## Hf3TiAl8 (R3m), Zr substituting for Ti, 1 in 4
HSE results
density of states within about 0.4 eV of the Fermi level: 0.256 states/eV per atom

## CaY3Ag4 (P4/mmm), neutral Y interstitial, 32-atom cell
HSE results
density of states within about 0.4 eV of the Fermi level: 0.568 states/eV per atom